| Formula | Theory | Stark dipole moment [D] |
|---|---|---|
| h-BN with C substitutions at B sites (0,-1), (1,-1), (1,1) and N sites (0,-2), (0,0), (1,0) under an applied strain of (+2.5%, +2.5%) | r2SCAN Berry phase and orbital centroids | 14.0 |